DFT results

DFT (r2SCAN) run on Mg3HgZn2S6 (space group P1), Cm order with 40% unlike pairs (remark: doubtful: it includes the strain energy of another functional's geometry) finished: E − E(Cm order, 33% unlike pairs) = 0.745 meV/atom